Calculated properties

CCHCCHCH(C)O(a) → CCHCCCH(C)O(a) + H(a) on the Ru(101̄5) facet | optB88-vdW//rev-vdW-DF2 (remark: the same calculation in rev-vdW-DF2 missed its lab check) | E_a from the adsorbed reactant 1.01 eV
N₂H₄(a) → NH₂NH(a) + H(a) on the Mo(111) facet | optB88-vdW//rev-vdW-DF2 (remark: the same calculation in rev-vdW-DF2 missed its lab check) | E_a from the adsorbed reactant 0.50 eV | E_TS relative to the gas-phase reactant -0.96 eV